interfacial W in the Rh(111)/two-layer graphene coincidence supercell (one solute atom per 0.81 nm², matched at 13:16 surface cells, rotated by 13.9°, graphene strained by -1.6% and -1.6%) was studied in r2SCAN+rVV10 (remark: not checked against measurements; an idealized interface, with no sites tried inside the graphene; the host has moments that may be an artifact), where its surface segregation energy, substitutional solute in bulk Rh to the Rh fracture surface, negative if bound equals -0.39 eV.
Within r2SCAN, Ag at the coincidence heterointerface of Rh(111) on Si-terminated 3C-SiC(111) (one solute atom per 0.75 nm², matched at 4:3 surface cells, rotated by 30°, SiC strained by 0.7% and 0.7%) (remark: not checked against measurements; an idealized interface, with no sites tried inside the SiC; the conductor would break within itself first; includes a transfer of charge that parted faces wouldn't have) is found to have a solute segregation energy to the free SiC fracture surface relative to a substitutional site in bulk Rh (negative if bound) of -0.94 eV.